dissociative electron capture by gaseous FeBr2(CO)4 to give FeBr(CO)4⁻ and atomic bromine; ωB97M-V//ωB97X-D3(BJ) (remark: not checked against measurements; far from the other functionals; the double hybrid and the other functionals disagree); thermodynamic threshold (T = 0 K) -0.11 eV
Er-substituted Pbca Hf0.5Zr0.5O2 (antipolar orthorhombic), Er/(all cations) = 12.5%, compensating O vacancy site fraction = 3.12%, no applied stress, one SQS realization with cell contents Hf14Zr14Er4O62; PBEsol (remark: not checked against measurements); energy relative to the polar orthorhombic Pca2_1 phase -0.7 meV per formula unit
amorphous SiCN:H with a hydrogen content of 39 at.% (simulation cell Si36N22C28H54), reaction Si-C + H2O → Si-OH + H-C of one molecule with one Si-C bond, transition-state geometry for breaking one typical 1.9 Å bond joining the target Si (neighbors: 1 N, 3 C) to the leaving C (neighbors: 1 H, 3 Si, angles to this bond 104°, 110° and 121°); r²SCAN+rVV10 (remark: the glass is a bond-switching model); imaginary-mode wavenumber with the rest of the host held rigid 545 1/cm; d(Si–C) between the attacked and leaving atoms 2.25 Å; Si(attacked)–O(molecule) distance 1.81 Å; r(O_mol···H_transferred) 1.48 Å; r(leaving C···transferred H) 1.22 Å
bare Mo(110), reaction Ru(tmm)(CO)3 → C7H5O3Ru* + H* (by C-H scission; Ru(tmm)(CO)3 = tricarbonyl(trimethylenemethane)ruthenium) at a full inhibitor layer of pyridine (bound by pyridine → C5H4N* + ½ H2; 4.6 per nm²), 1.54 nm² cell, gas at 10 Pa; transition-state theory on r²SCAN+rVV10 (remark: not checked against measurements; assumes that the H is carried off; with estimated vibrations); lg(r_net / s⁻¹) per site, competing pathways excluded, T = 150 °C -22.6; lg(r_net / s⁻¹) per site, competing pathways excluded, T = 250 °C -18.9; lg(r_net / s⁻¹) per site, competing pathways excluded, T = 350 °C -16.3
protonolysis reaction Zn(C2H5)2(g) + HI(g) → Zn(C2H5)I(g) + C2H6(g); ωB97X-D3(BJ); length of the new zinc–iodine bond in the first reaction product 2.42 Å; Zn–I Mayer bond order in the first product (new bond) 1.10; charge on Zn in the first product from Hirshfeld population analysis 0.45 e; new H–C bond length in the second product 1.10 Å; Mayer bond order of the new H-C bond in the second product 0.98
wurtzite GaN with 16.7% La on the cation sublattice, (0001) layer biaxially strained by -3%, one Ga40La8N48 quasirandom cell, no configurational averaging; LDA (remark: not checked against measurements); unit-cell parameter a 3.187 Å; c-axis lattice parameter 5.405 Å
W(OH)F4/W(110); r²SCAN+rVV10//rev-vdW-DF2 (remark: the same calculation in rev-vdW-DF2 missed its lab check); reaction energy to form it from solid tungsten and gaseous HF, H2O and H2 -5.49 eV
amorphous In-Ga-Zn oxide (In:Ga:Zn = 3:1:2), defect-free; r²SCAN ΔSCF (remark: such values missed their lab check; a learned potential made the glass); change in the mean binding-energy difference O 1s less In 3d (relative to crystalline In2O3, highest of 7 quenched samples) 0.12 eV; spread (1 SD) of the change in the mean O 1s − In 3d core-level binding energy separation among 7 quenched structures 0.06 eV; change in the mean binding-energy difference O 1s less Zn 2p (relative to crystalline ZnO, mean over 7 quenched samples) -0.41 eV; change in the mean binding-energy difference O 1s less Zn 2p (relative to crystalline ZnO, lowest of 7 quenched samples) -0.47 eV; change in the mean binding-energy difference O 1s less Zn 2p (relative to crystalline ZnO, highest of 7 quenched samples) -0.31 eV; spread (1 SD) of the change in the mean O 1s − Zn 2p core-level binding energy separation among 7 quenched structures 0.06 eV